Simulation summary

Calculations on AlGaTeSe2 [Cc] with HSE yield a calculated minimum direct band gap of 1.60 eV. Calculations on AlSc2BiTe5 [P21/m] (spin-unpolarized) with r²SCAN+rVV10 yield an E_form of -0.90 eV per atom.